First-principles data

DFT (PBEsol) run on Ag in Fm-3m, No. 225, interstitial S atom (Sᵢ) (remark: not checked against measurements) finished: ΔE_f relative to the most stable S site = 1.62 eV